{"compound": "PbF₂ (plumbous fluoride)", "space_group": "Fm3̄m", "system": "temperature: 300, carriers: electrons, doping: 19", "method": "AMSET in r2SCAN with spin-orbit coupling", "μn at room temperature from AMSET [cm² V⁻¹ s⁻¹]": 7, "AMSET-predicted Seebeck coefficient α at room temperature for 10¹⁹ cm⁻³ electron doping [μV K⁻¹]": -351, "n-type PF_max at room temperature calculated with AMSET [μW/(cm K²)]": 21.8}